N-site Ge (GeN) in beta-Si3N4 (P63/m) (on N bonded to 3 Si at 1.73 Å on average, magnetization 1 μB per cell at charge 0 and 0 μB per cell at charge -1, not the lowest-energy form at charge -1) was studied in r2SCAN + one-dimensional multiphonon theory with HSE06 coupling (remark: one charge is never the lowest (negative U); depends on where the coupling is taken; such values missed their lab check badly, and real capture can be far faster), where its direct nonradiative multiphonon electron capture cross section at T = 300 K, initial charge state 0 equals 2.2e-18 cm².